First-principles data

trigonal Ca2H2O (P-3m1)
functional: G0W0@r²SCAN
computed E_g^dir (G0W0+SOC): 6.34 eV
computed E_g,dir − E_g (G0W0+SOC): 1.94 eV

cubic CsSrH3 (Pm-3m)
functional: r2SCAN
average volume per atom: 23.0 Å^3/atom

Zn2Ga2O5 (Imm2), temperature: 300
functional: Boltzmann equation in r²SCAN
BTE-calculated mean phonon thermal conductivity κ_ph at 300 K using the r²SCAN functional: 16.86 W m⁻¹ K⁻¹
lowest directional κ_L at 300 K (r2SCAN): 8.21 W m⁻¹ K⁻¹
lattice thermal conductivity anisotropy κ_max/κ_min at 300 K (r2SCAN): 3.7
mean relative phonon linewidth at 300 K (r2SCAN): 1.2 %
proportion of κ_L due to wave-like phonon tunnelling at 300 K (Boltzmann equation, r2SCAN): 1.15 %

orthorhombic MgV3O7 (Pmmn)
functional: r²SCAN+U
rigidity modulus: 25 GPa
Young's modulus (Y): 69 GPa

orthorhombic Mg3P16Te3 (Pmn2_1)
functional: r²SCAN+rVV10
net magnetic moment μ: 0.00 Bohr magnetons per atom

orthorhombic TbGaH2 (Cmcm)
functional: r2SCAN
remark: 4f moments left out
net magnetic moment μ: 0.00 Bohr magnetons per atom

tetragonal LuRuSi3 (I4mm), spin-orbit: if heavy
functional: Eliashberg theory (on r²SCAN's linear response, with PBEsol's spin-orbit correction)
clean-limit coherence length (r2SCAN, with any SOC correction): 110 nm
r2SCAN Fermi-surface spread of the superconducting gap Δ_k, including any spin-orbit correction: 47 %
λ_ep⟨(ħω)²⟩ in r²SCAN, including any correction for spin–orbit coupling: 379 meV²

orthorhombic Ca4MgS5 (Immm)
functional: r2SCAN
bulk modulus B: 64 GPa

CdS (P4/nmm)
functional: r²SCAN+rVV10, without spin-orbit coupling, over all directions
conduction-band effective mass: 0.34 m_0
experiment: CdS (wurtzite, zincblende): electron mass = 0.21 m_e (300 K)

La4O4(O2)3 (C2/m)
functional: r²SCAN+rVV10
remark: the magnetic order is undecided
largest atom-resolved magnetic moment: 0.28 μ_B
spontaneous magnetization: 0.00 T
energy of the lowest non-ferromagnetic order relative to the ferromagnetic state: 0.0 meV per magnetic atom

cubic beryllium phosphide (Be3P2) (P2_13), temperature: 300, bands: hse06, carriers: electrons, doping: 19
functional: strained cells' levels (r²SCAN, without spin-orbit coupling)
CBM deformation potential E_def: 1.9 eV

orthorhombic BiMn2O5 (Pbam), temperature: 300
functional: Boltzmann equation in r²SCAN+U
average frequency-normalised phonon broadening at 300 K at the r2SCAN+U level: 1.4 %
κ_C/(κ_P + κ_C) at T = 300 K (r2SCAN+U phonon BTE): 8.47 %

orthorhombic NbSe5 (Cmcm)
functional: rev-vdW-DF2
E_f: -0.42 eV atom⁻¹

monoclinic Cu2Al2Te3Se (C2)
functional: DD-r²SCANH with spin-orbit coupling
computed band gap: 2.04 eV

cubic ThMgNi4 (F-43m)
functional: r2SCAN
bulk modulus B: 139 GPa

Cs2MgSnCl6 (Fm-3m)
functional: HSE06
computed minimum direct energy gap: 4.25 eV

trigonal HgBi2 (P-3m1)
functional: r²SCAN+rVV10, from the Fermi surface
average plasma frequency ω_p: 4.71 eV

In2TeS4 (I4/m)
functional: HSE06
computed minimum direct energy gap: 2.71 eV

LiTaIrGa (F-43m), carriers: electrons
functional: a thermal average over PBEsol's bands (fitted to HSE06's, with spin-orbit coupling)
HSE06 conductivity effective mass of electrons: 0.436 m_0

tetragonal Ac2InGe2 (P4/mbm)
functional: PBEsol
bulk modulus B: 57 GPa

orthorhombic SrMg2N2 (Pnma), (001) surface plane
functional: r2SCAN
surface energy per unit area: 0.86 J/m2

tetragonal Rb2Sn4TeBr8 (I4/m)
functional: HSEsol
E_f: -1.00 eV atom⁻¹

cubic ScHfPt6 (Fm-3m)
functional: Meep, on r²SCAN
wire-grid PER at 193 nm: 16.7 dB
wire-grid transmittance T at λ = 193 nm: 29 %

rhombohedral ZrWRe2N6 (R3)
functional: r2SCAN
E_f: -0.45 eV atom⁻¹